DFT results

TeSeO<sub>6</sub> (space group P6/mmm) | PET-OMAD-S (machine-learned potential) (remark: without LO-TO splitting) | ω<sub>max</sub>(Γ) 888 cm⁻¹
anti-Ruddlesden-Popper Sr4Sb2O (space group I4/mmm) | PBE | θ<sub>D</sub> from elastic constants 255.6 K
BaPbZrNbO<sub>6</sub> (space group P4mm), P = 5 GPa | r2SCAN | D(E) averaged from about 0.2 eV below to about 0.2 eV above E<sub>F</sub> 0.256 states/eV per atom
La<sub>3</sub>Ti<sub>2</sub>N<sub>3</sub>O<sub>4</sub> (space group I-4m2), uniaxial strain ε = +2% along [110] | PBE | mean ε<sub>trans</sub> -0.537 %
CdBi2Sb2Te7 (space group P3m1), on the lattice of PbBi2Sb2Te7 | rev-vdW-DF2 | theoretical band-gap energy 0.20 eV
ZrMoN<sub>2</sub> (space group R-3m), -0.75% (10-10) biaxial strain | PBE | V/N 11.0 A^3/atom
Na<sub>8</sub>Ti<sub>3</sub>SnO<sub>12</sub> (space group C2) | PBEsol | V/N 11.2 A^3/atom
ditantalum pentoxide (Ta<sub>2</sub>O<sub>5</sub>) (space group Cmmm), uniaxial strain ε = -2% along [010] | LDA | ΔE vs. the undeformed cell 4.942 meV/atom | uniaxial stress σ (positive in tension) -5.947 GPa
orthorhombic Sn2AsBr (space group Amm2), -1.5% uniaxial strain parallel to [100] | rev-vdW-DF2 | a 4.191 Å | b-axis lattice constant 4.375 Å | cell length c 12.05 Å | theoretical density 5.897 g/cc | average nearest-neighbor distance ⟨d<sub>NN</sub>⟩ 2.844 Å | minimum first-shell coordination distance d<sub>min</sub> of As 2.643 Å
FeCoPtNi (space group Pm) | r2SCAN | theoretical band-gap energy 0.00 eV
CaLuB<sub>6</sub>C<sub>6</sub> (space group R3m) | PET-OMat-S (machine-learned potential) (remark: doubtful: it relaxed to a cell whose proportions differ from the given one's by over 8%) | bulk modulus B 139 GPa
Zn<sub>3</sub>InGaO<sub>6</sub> (space group R3m) | r2SCAN | harmonic average of the effective mass of holes over crystal directions 1.084 m_0